First-principles data

## CHCHC(ads) → CHC(ads) + CH(ads) on Mo(110)
optB88-vdW//rev-vdW-DF2 results
remark: the same calculation in rev-vdW-DF2 missed its lab check
activation barrier relative to the adsorbed reactant: 0.40 eV

## CH2CHCCH2* → CH2CCHCH* + H* on Ru(10-15)
r²SCAN+rVV10//rev-vdW-DF2 results
remark: the same calculation in rev-vdW-DF2 missed its lab check
activation barrier relative to the adsorbed reactant: 0.28 eV